Calculated properties

Compound	Space group	Case	Functional	Remark	Log10 of the solubility in F atoms per host atom (100 °C)	Log10 of the solubility in F atoms per host atom (400 °C)	Log10 of the solubility in F atoms per host atom (800 °C)
Nb	Im-3m, no. 229	F–vacancy complex, equilibrated vacancies, P_F2 = 1 bar, provided no compound phase forms	r2SCAN+rVV10 on rescaled r2SCAN geometries	not checked against measurements; beyond the dilute limit, so only a formal value	11.7	5.1	2.1